Calculated properties

At the LAK on r²SCAN geometries level, an O atom (bonded to 4 Zn at 1.91 to 2.06 Å) in amorphous oxide of In and Zn in the atomic ratio 1:5 (quenched structure 2, no defects) (remark: such values missed their lab check; a learned potential made the glass) shows a ¹⁷O quadrupole coupling C_Q (eQV_zz/h) of -1.95 MHz.
According to HSE06 on r²SCAN geometries, an O atom (neighbours Zn at 1.88 Å (which has 4 O), In at 2.07 Å (5 O), In at 2.13 Å (5 O); 2.49 Å from the defect) at interstitial H (charge -1; as H on metal; nearest metals Zn at 1.6 Å, In at 2.1 Å, In at 3.1 Å, In at 3.6 Å and Zn at 3.6 Å) in amorphous oxide of In and Zn in the atomic ratio 2:1 (remark: such values missed their lab check; a learned potential made the glass; usually not the lowest form at this charge) has a ¹⁷O quadrupole coupling C_Q (eQV_zz/h) of 5.53 MHz and a quadrupole asymmetry parameter η of 0.41.